Calculated properties

Hf2VAuC (space group P4/mmm) | DFT (r2SCAN) | states at Fermi level with spin-orbit coupling 0.35 per eV per atom
Na2AmS3 (space group C2/m) | DFT (r2SCAN) | magnetic moment 0.83 μB/atom
orthorhombic Zr₃TlS (space group No. 63) | DFT (r2SCAN) | volume 21.2 Å³/atom
monoclinic K₂CrO₃ (space group No. 15) | r2SCAN+U | site moments (Cr) 1.57 μB
hexagonal samarium sesquioxide (space group No. 164) | hybrid DFT (HSE06) (remark: 4f levels left out) | theoretical least direct gap 5.91 eV [experiment: Sm2O3 (cubic, Ia-3): band gap 5.0 eV]
tetragonal MgIn₂F₄ (space group No. 139) | DFT (r2SCAN) | hole mass (in the ab plane) 0.73 m_e | hole mass (along c) 18 m_e
hexagonal Y₃NiSn₃Ge₂ (space group No. 189) | DFT (r2SCAN) | electrons per atom (filled shells, Sn 5p) 2.7 | band centre from the Fermi level (filled shells, Sn 5p) -3.63 eV | electrons per atom (filled shells, Ge 4s) 1.4 | band centre from the Fermi level (filled shells, Ge 4s) -8.71 eV | electrons per atom (filled shells, Ge 4p) 3.0 | band centre from the Fermi level (filled shells, Ge 4p) -2.99 eV
Sr4Zn3F14 (space group P-62m) | DFT (r2SCAN) | hole mass (in the ab plane) 16 m_e | hole mass (along c) 12 m_e
monoclinic Y₆SiP₂S₃ (space group No. 12) | DFT (r2SCAN) | band centre from the Fermi level (filled shells, S 3p) -5.00 eV
hexagonal Ce₃TiSb₅ (space group No. 193) | r2SCAN+rVV10 | mean Bader basin volume (Ce) 21.8 Å³ | mean Bader basin volume (Ti) 12.1 Å³ | mean Bader basin volume (Sb) 32.4 Å³
Er6Ni2Sn (space group Immm) | DFT (r2SCAN) | elastic constant (C11) 103 GPa | elastic constant (C12) 36.9 GPa | elastic constant (C13) 55.4 GPa | elastic constant (C22) 103 GPa | elastic constant (C23) 43.8 GPa | elastic constant (C33) 103 GPa
tetragonal Ca₂Pd₄InSi₃ (space group No. 115) | DFT (r2SCAN) | nearest neighbours (Pd–Si) 2.36 Å | nearest neighbours (Pd–In) 2.64 Å | nearest neighbours (Ca–Pd) 3.18 Å